{"compound": "Li₃CaAg₂ intermetallic", "space_group": "C2/m", "system": "(100) facet, slab: large", "method": "learned potential, on a structure that it relaxed and DFT didn't", "adsorption energy of H2O by a learned potential, on a structure that it relaxed and DFT didn't [eV]": -0.73, "adsorption energy of NH3 by a learned potential, on a structure that it relaxed and DFT didn't [eV]": -0.74, "adsorption energy of H2O less that of NH3 by a learned potential, on a structure that it relaxed and DFT didn't [eV]": 0.009}